Q: What does DFT-PBEsol give for CaRh2GaSi in I4mm?
A: The lowest zone-centre optic mode frequency (negative when imaginary) is 152.7 cm^-1, the 300 K lattice-scattering resistivity in the basal plane is 17.51 μΩ cm, the c-axis electron-phonon resistivity at 300 K is 10.32 μΩ cm, the electron-phonon coupling constant λ is 0.258 and the mean free path le of conduction electrons at 300 K is 10.40 nm.

Q: What does DFT-r2SCAN give for manganese hexafluorozirconate in Fm-3m (on the lattice of MnTiF6)?
A: The lowest zone-centre optic mode frequency (negative when imaginary) is -132.1 cm^-1.

Task: estimate the DFT-PBEsol result for Ga7P2As3Sb2 in R3m (on the lattice of In7P2As3Sb2).
Answer: lowest zone-centre optic mode frequency (negative when imaginary) 29.98 cm^-1

Task: estimate the DFT (LDA) result for wurtzite BeO in P63mc (+1% biaxial strain in the (10-10) plane).
Answer: lowest zone-centre optic mode frequency (negative when imaginary) 326.4 cm^-1, average high-frequency dielectric constant 3.106 and directionally averaged long-wavelength refractive index 1.762
In experiments on unstrained BeO (P63mc), the electronic permittivity is 3 (optical dielectric constant) and the refractive index is 1.71 (average index).

Task: estimate the r²SCAN+rVV10 result for manganese disulphide in R-3m (+1.2% biaxial strain in the (0001) plane).
Answer: lowest zone-centre optic mode frequency (negative when imaginary) 259.1 cm^-1

Q: What does SevenNet-l3i5+D3(BJ) (machine-learned potential) give for Al2Ge4O11 in P-1?
A: The lowest zone-centre optic mode frequency (negative when imaginary) is 62.57 cm^-1.

Task: estimate the rVV10 result for CuBrCl in P21/m.
Answer: lowest zone-centre optic mode frequency (negative when imaginary) 39.24 cm^-1

Task: estimate the DFT-r2SCAN result for PbSn2Te3 in Immm.
Answer: lowest zone-centre optic mode frequency (negative when imaginary) -45.20 cm^-1

Q: What does DFT-PBEsol give for Ba2ScO3F in P4/nmm?
A: The lowest zone-centre optic mode frequency (negative when imaginary) is 45.20 cm^-1, the average high-frequency dielectric constant is 3.946, the directionally averaged lattice thermal conductivity κL at 300 K is 2.845 W m⁻¹ K⁻¹, the κL perpendicular to c at 300 K is 3.462 W m⁻¹ K⁻¹, the c-axis component of the lattice thermal conductivity tensor at 300 K is 1.611 W m⁻¹ K⁻¹ and the average lattice thermal conductivity of the isotopically pure crystal at 300 K is 2.847 W m⁻¹ K⁻¹.

Q: What does DFT-HSE06 give for iron diantimonide in I4/mcm (on the lattice of FeBi2) (remark: doubtful)?
A: The lowest zone-centre optic mode frequency (negative when imaginary) is -44.88 cm^-1.

Q: What does DFT-HSE06 give for WTiCN in R3m (at 7.5 GPa)?
A: The lowest zone-centre optic mode frequency (negative when imaginary) is 191.8 cm^-1.

Q: What does DFT-r2SCAN give for Hf2WSn3 in R-3m?
A: The lowest zone-centre optic mode frequency (negative when imaginary) is -78.98 cm^-1.

Q: What does DFT-PBEsol give for TiFe3Al2 in P4/mmm?
A: The lowest zone-centre optic mode frequency (negative when imaginary) is 153.7 cm^-1.

Q: What does PET-MAD-S 1.6 (machine-learned potential) give for TiGaTa2C4 in P2/m?
A: The lowest zone-centre optic mode frequency (negative when imaginary) is 94.15 cm^-1.

Task: estimate the DFT-PBEsol result for RuAu3 in Cmmm.
Answer: lowest zone-centre optic mode frequency (negative when imaginary) 46.99 cm^-1

Q: What does PET-MAD-S 1.6 (machine-learned potential) give for Rh2Sn3Pb in Fmm2 (at 3 GPa)?
A: The lowest zone-centre optic mode frequency (negative when imaginary) is 80.47 cm^-1.